Calculated properties

iridium monosilicide (IrSi) (Pnma), vanadium diffusing by the vacancy mechanism, at an Ir lattice site with a paired Ir vacancy, cell axes ordered b < a < c | DFT-r2SCAN (remark: not checked against measurements) | vacancy–solute binding energy, positive for attraction: 0.15 eV